TiSTe, atomically thin sheet, +3% biaxial strain in its plane | DFT (PBE) (remark: doubtful) | average DOS within approximately ±0.2 eV of the Fermi level: 0.322 states/eV per atom